Crystal, Symmetry, Case, Theory, Remark, Result
GaP, -, "Mg–H complex (Mg_Ga–H_i), in its lowest form at each charge", DD-r²SCAN, not checked against measurements, "lowest eigenvalue of the elastic dipole tensor in charge state 0 (positive for lattice expansion) 8.1 eV; P2 (q = 0), elastic dipole tensor eigenvalue with P1 ≤ P2 ≤ P3 (positive for expansion) 9.0 eV; highest principal component of the elastic dipole tensor, P_max (charge state 0, positive for expansion of the host) 9.0 eV"
"isolated Ir_ad on Cu(100) (biaxial tension, ε = 3%)", -, -, transition-state theory on RPBE with r²SCAN+rVV10's prefactor, "not checked against measurements; the prefactor is assumed, and may be tenfold off", rate per path of the adatom exchange mechanism with a surface-layer atom at 25 °C 7.4e+06 s⁻¹; rate per path of the adatom exchange mechanism with a surface-layer atom at 100 °C 9.9e+07 s⁻¹; rate per path of the adatom exchange mechanism with a surface-layer atom at 250 °C 1.9e+09 s⁻¹; rate per path of the adatom exchange mechanism with a surface-layer atom at 400 °C 9.8e+09 s⁻¹
the second transition state in the aqueous cleavage of the Si-O bond of SiF3-OH by H3PO4, -, "3 further explicit waters, etchant at 1 mol/L, associative path; at this point: Si-O forms", B3LYP-D4/C-PCM, -, Si–O_LG distance (LG: leaving group) 1.695 angstrom; abs(ν_imag) 50 cm^-1; Si-O distance (forming bond) 2.847 angstrom; attack angle relative to the bond to the leaving group 77 °
gaseous Ir(Me-amd)(CO)⁺, -, "doublet, cation of: carbonyl(N,N'-dimethylacetamidinato)iridium", ωB97X-D3(BJ), -, "Ir Hirshfeld charge 0.34 e; Hirshfeld charge on the N,N'-dimethylacetamidinato ligand 0.54 e; Hirshfeld fragment charge of CO 0.12 e; net Hirshfeld spin population at the Ir site 0.63; Hirshfeld spin population on the N,N'-dimethylacetamidinato ligand 0.39; Hirshfeld ρs(CO ligand) -0.01"
Rh, Fm-3m, "random substitution of rhodium by silicon, 12.0 per 100 lattice sites", PBEsol, -, theoretical density 11.7 g cm⁻³; volume change relative to the perfect crystal with the same number of lattice sites (uncertainty at least 0.5 percentage points) -1.0 %
4H-SiC slab with SiO2-covered polar surfaces, -, C atom (bonded to 1 C at 1.47 Å and 3 Si at 1.83 to 1.92 Å; bonded to the added C; 3.4 Å into the 4H-SiC from the interface at the C face (000-1) of 4H-SiC) at interstitial C (charge -1; spin moment 1 μB; 2.2 Å into the 4H-SiC from the interface at the C face (000-1) of 4H-SiC) in a stack, PBEsol ΔSCF on HSE06 geometries, atoms' shifts narrowly missed their lab check; one small model of the interface, initial-state contribution to the C 1s core-level shift relative to the mean line position inside defect-free 4H-SiC -0.27 eV; C 1s final-state shift with respect to the mean line in the interior of pristine 4H-SiC -0.04 eV
dissociation of adsorbed SiI2CH3 into adsorbed CH3 and SiI2 on the Si-terminated (112) surface of tetragonal WSi2, -, -, rev-vdW-DF2, "this method missed its lab check; only an estimate, as no saddle converged", transition-state energy relative to the adsorbed reactant 0.95 eV
the gas-phase reaction PdCl → Pd + Cl, -, -, a collision-limit estimate on r²SCAN-D4//PBE0-D3(BJ), not checked against measurements, log10 of an upper bound on the high-pressure rate constant in s⁻¹ at 200 °C -20.6; log10 of an upper bound on the high-pressure rate constant in s⁻¹ at 300 °C -14.5; log10 of an upper bound on the high-pressure rate constant in s⁻¹ at 400 °C -10.3
amorphous phase of Si2N2O, -, "one H2O molecule, at one cell's lowest site, centred 2.05 Å from the nearest atom of the undisturbed glass, closest contact O to Si 1.91 Å", rev-vdW-DF2 on r²SCAN+rVV10 geometries, "not checked against measurements; a learned potential made the glass; for the intact gas, which may also react with the glass", "dissolution energy (referenced to the free gas, negative if favorable) -0.60 eV"
an isolated pair of neutral Cr and Ba atoms, -, "lowest electronic state found, relative to the separate atoms", scalar-relativistic ωB97M-V, not checked against measurements, two-body interaction energy at 1.3 Å separation 44.91 eV; two-body interaction energy at 1.4 Å separation 29.43 eV; two-body interaction energy at 1.5 Å separation 19.34 eV; two-body interaction energy at 1.6 Å separation 12.74 eV; two-body interaction energy at 1.8 Å separation 5.756 eV; two-body interaction energy at 2 Å separation 2.825 eV
gaseous TaCl5(NMe3), -, name: pentachloro(trimethylamine)tantalum, ωB97X-D3(BJ), -, shortest central atom–ligand distance d(Ta–Cl) 2.271 angstrom; center-to-ligand d_max(Ta–Cl) 2.332 angstrom; interatomic distance d(Ta-N) 2.461 angstrom; θ_min(Cl–Ta–Cl) 88 °; maximum Cl-Ta-Cl angle 171 °; min ∠Cl-Ta-N 82 °
baddeleyite-type HfO2, -, "Be interstitial (Be_i), in the lowest form on its migration path", HSE06, a rival form or path lies close; not checked against measurements, "relaxation volume (charge state +2, electron reservoir at the VBM) 2.1 Å³; relaxation volume (charge state +2, electron reservoir at the CBM) 2.3 Å³"
amorphous In-Ga-Zn-O (In:Ga:Zn = 1:3:6), -, "O atom (bonded to 1 Ga and 3 Zn; 2.00 Å from the defect) at interstitial H (charge -1; as a hydroxyl; nearest metals Zn at 2.3 Å, Zn at 2.4 Å, Ga at 2.4 Å, Zn at 2.7 Å and Zn at 2.9 Å)", LAK on r²SCAN geometries, "such values missed their lab check; a learned potential made the glass; metals trap two of the electrons, and in HSE06 such forms are almost never as stable as charge +1", nuclear quadrupole coupling constant C_Q of ¹⁷O 2.15 MHz
amorphous-phase HfF4, -, "reaction Hf(acac)4* → Hf vacancy + Hf(acac)4(g) at a top Hf atom (originally bonded to 6 F), 1.39 nm² cell", rev-vdW-DF2//r²SCAN+rVV10, not checked against measurements; a state may be metastable; crowded by its periodic images; includes a rearrangement of the surface; one site of one small amorphous model, etch product desorption energy 2.28 eV
gas-phase ion-pair dissociation e⁻ + MoO2Br2 → MoOBr2⁺ + O⁻ + e⁻, -, -, CCSD(T)//ωB97X-D3(BJ), not checked against measurements; some of this molecule's thresholds have a large triples correction, thermodynamic energy threshold E_thr at 0 K 13.70 eV
"NH3 adsorbed on 4H-SiC(000-1), with one H on each top C atom", -, "coverage 1.02 per nm², intact", ωB97M-V//r²SCAN+rVV10, not checked against measurements, binding energy to the surface (negative if bound) -0.15 eV